Within r2SCAN+rVV10, the reaction [C2H3O2]H* + Ru(EtCp)2 → [C2H3O2]Ru(EtCp)* + EtCpH (Ru(EtCp)2 = bis(ethylcyclopentadienyl)ruthenium) at a full inhibitor layer of acetic acid (bound by AcOH + OH* → C2H3O2* + H2O; 3.9 per nm²) on amorphous Ta2O5 with 4.7 OH per nm² (1.27 nm² cell) (remark: one patch of a glass that a learned potential made; the reference layer relaxed to a lower form; the slab has a lower form) is found to have an interatomic distance between the reacting hydrogen and carbon atoms at the transition state of 1.11 Å, an interatomic distance between the reacting ruthenium and oxygen atoms at the transition state of 2.94 Å, an interatomic distance between the reacting oxygen and hydrogen atoms at the transition state of 2.11 Å, a shortest of the 5 reacting Ru–C distances at the transition state of 2.18 Å and a transition-state Ru···C separation, maximum of 5 reacting pairs of 2.43 Å.
Within rev-vdW-DF2, the CH2NH adsorbate on Mo(110) (remark: this method missed its lab check) is found to have an adsorption energy E_ads (negative = bound) of -2.66 eV and a formation energy w.r.t. CH4(g) + NH3(g) + H2(g) of -0.26 eV.
a Si vacancy near the interface of SiO2 on the (0001) and (000-1) faces of 4H-SiC (3.2 Å into 4H-SiC from interface 1 (Si face, (0001), 4H-SiC/SiO2), site bonded to 4 C) was studied in HSE06 (remark: one site in one model; a metastable level; the defect moves or rebonds away from this site; this method missed its lab check), where its thermodynamic charge-state transition energy (0/-1) measured from the valence band top of amorphous SiO2 equals 3.58 eV and its trap depth below the conduction band of amorphous SiO2, 0/-1 transition equals 3.89 eV.
The reaction Ru(dmbd)(CO)3 → Ru(dmbd)(CO)2* + CO* (dissociative adsorption; dmbd = 2,3-dimethylbutadiene) on clean Ru(0001) (1.01 nm² surface cell) was studied in r2SCAN+rVV10, where its net Bader charge of the reacting C atom at the saddle point equals 0.70 e.
Within LAK, orthorhombic niobium ruthenium boride NbRuB (space group Pmma, orthorhombic) (crystal structure from r²SCAN, cell edges b, c, a in order of increasing length) is found to have a specific Sharvin conductance, (111) plane of 0.666 ×10¹⁵ S/m².
Within r2SCAN+rVV10, H2O adsorbed on bare α-MoO3(010) (coverage 0.77 per nm², intact) is found to have a surface preparation energy (distortion to the adsorption geometry) of 0.05 eV, an E_def(adsorbate) of 0.01 eV, an interaction energy of the deformed adsorbate and surface of -0.43 eV, a change in nonlocal dispersion energy on adsorption of -0.13 eV, a change in vibrational zero-point energy (ZPE) due to adsorption of 0.06 eV and a highest harmonic vibrational frequency of the adsorbate of 3882 cm^-1.
Within rev-vdW-DF2, a zirconium film strained to the in-plane lattice constant of bare, titanium-terminated TiN(111) (remark: the same calculation in r2SCAN+rVV10 missed its lab check on wetting; the slab's magnetism may be an artefact) is found to have a differential formation energy per atom of monolayer 3 (reference: unstrained bulk metal) of 0.06 eV.
Within CCSD(T)//ωB97X-D3(BJ), dissociative ionization of gaseous ZnH(CF3) into Zn(CF3) + H⁺ + 2 e⁻ by electron impact (remark: not checked against measurements) is found to have a thermochemical reaction threshold ΔE(0 K) of 17.00 eV.
Within r2SCAN, Ga on Si's site in 3C-SiC (space group F-43m) is found to have a nearest-neighbor Ga-C distance (charge state -1) of 1.99 Å and a gallium displacement from the lattice site in the -1 charge state of 0.00 Å.
WOCl4 adsorbed on Si-terminated tetragonal WSi2(112) was studied in r2SCAN+rVV10//rev-vdW-DF2 (remark: the same calculation in rev-vdW-DF2 missed its lab check on binding energies; some starts fell apart, so it may be short-lived), where its free energy of adsorption with harmonic vibrational contributions at 200 °C and 10 Pa equals -1.19 eV, its free energy of adsorption with harmonic vibrational contributions at 300 °C and 10 Pa equals -0.91 eV and its free energy of adsorption with harmonic vibrational contributions at 400 °C and 10 Pa equals -0.64 eV.
Within r2SCAN, interstitial hydrogen in amorphous indium gallium zinc oxide (In:Ga:Zn = 4:2:3) (model 1 (168 atoms/cell)) (remark: a learned potential made the glass; the activation energy is too high, to judge by measurements) is found to have a macroscopic migration barrier, highest saddle on the easiest long-range path minus deepest-site energy, q = +1 of 1.50 eV.
A Ga atom (bonded to 4 O; 3.89 Å from the defect) at interstitial H (charge -1; as a hydroxyl; nearest metals Ga at 2.4 Å, Zn at 2.5 Å, Zn at 2.5 Å, In at 2.6 Å and In at 3.1 Å) in low-density amorphous structure of InGaZnO4 at 5.24 grams per cubic centimetre was studied in r2SCAN (remark: such values missed their lab check; a learned potential made the glass; metals trap two of the electrons, and in HSE06 such forms are almost never as stable as charge +1; includes a lasting rearrangement of the glass), where its ⁷¹Ga quadrupole coupling constant (C_Q) equals -10.7 MHz and its ηQ equals 0.72.